DFT results

3R-CuRhO$_2$, temperature: 300, doping: 21 by r²SCAN -> electron conductivity effective mass at n = 10²¹ cm⁻³ and 300 K 0.64 m₀, n-type Fermi surface complexity factor N$_v$*K* (10²¹ cm⁻³, 300 K) 5.9, doping-optimised n-type power factor along the most favourable axis at room temperature for a 10 fs scattering time 21.7 μW/(cm K²), m*$_{cond}$ (p = 10²¹ cm⁻³, T = 300 K) 2.38 m₀, N$_v$*K* at room temperature for a hole density of 10²¹ cm⁻³ 4.0, p-type PF_max (best axis, 300 K, τ = 10 fs) 35.0 μW/(cm K²)